Tl3AsS3 [R3m] by r²SCAN → powder d_eff 26.5 pm/V, d_max for E(2ω) ∥ E(ω) 36.1 pm/V, Miller coefficient 0.053 pm/V
o-hafnium oxide [Pca21, No. 29] by r²SCAN → powder d_eff 3.79 pm/V, d_max for E(2ω) ∥ E(ω) 6.80 pm/V, Miller coefficient 0.075 pm/V
Be2CdSe3 [Fdd2, No. 43] by r²SCAN → powder d_eff 8.93 pm/V, d_max for E(2ω) ∥ E(ω) 12.4 pm/V, Miller coefficient 0.073 pm/V
Bi2WO6 [Aea2] by r²SCAN → powder d_eff 7.23 pm/V, d_max for E(2ω) ∥ E(ω) 9.86 pm/V, Miller coefficient 0.071 pm/V